Calculations on intermetallic Co2Cu3 (#166) (under biaxial strain of +3% in the (0001) plane, other dimensions fixed) with DFT-LDA yield a total magnetic moment per atom of 0.60 Bohr magnetons per atom. Calculations on Hf2Zr3SiCN3 (#44) with GGA-PBEsol yield a lattice parameter a of 3.275 angstrom, a unit-cell parameter b of 4.769 angstrom, a lattice parameter c of 16.91 angstrom, a calculated density of 8.963 g/cm³ and an average nearest-neighbor distance of 2.275 angstrom. Calculations on Al4NP2As (#160) with GGA-PBE yield a mean atomic volume of 18.8 Å³/atom. Calculations on HfPdSi4 (hafnium palladium silicide) (#38) (P = 4 GPa) with PW91 yield a mean atomic volume of 15.3 Å³/atom.